Calculated properties

* W2Co2BP (Pmn2_1), (010) facet, slab thickness = 17.5 Å: MACE-MPA-0 (machine-learned potential) specific surface energy 2.67 J/m2